Simulation summary

With r²SCAN, we obtain for WTa3C3 (space group #129) a density of 15.25 g/cm³, an energy above competing phases of -5 meV/atom, a cohesive energy of 8.41 eV/atom and a states at Fermi level of 0.25 per eV per atom.
With r²SCAN, we obtain for CaGeF6 (space group #74) a density of 2.26 g/cm³, an energy above competing phases of 111 meV/atom and a cohesive energy of 4.59 eV/atom.